First-principles data

Calculations on RbK2Cs3S6 (Imm2, #44) with DFT-HSE06 yield a computed band gap Eg of 2.79 eV.

Calculations on Ag4Cu (C2/m) with DFT-PBEsol yield a computed band gap Eg of 0.00 eV.

With DFT-PBEsol, we obtain for Sr3In2As4 (C2/m) (remark: doubtful: the gap is so narrow that the bands may be crossed or inverted) a computed band gap Eg of 0.06 eV.

With r2SCAN+SOC, we obtain for ordered Cd0.4Zn0.6S (C2, #5) a computed band gap Eg of 2.05 eV.

With HSEsol, we obtain for the (100) surface plane of BiAg2BaAs (P4/nmm, #129) (slab thickness = 9.4 Å) a computed band gap Eg of 0.00 eV.

Calculations on the (010) surface of Pt2B (Fddd) (10.7 Å film) with DFT-r2SCAN yield a computed band gap Eg of 0.00 eV.

Calculations on Ag2Au2Mg3 (R-3m, #166) with DFT-HSE06 yield a computed band gap Eg of 0.00 eV.

Calculations on the (100) surface of Ni4Cu3Zn (I4/mmm) (4.0 Å film) with DFT-HSE06 yield a computed band gap Eg of 0.00 eV.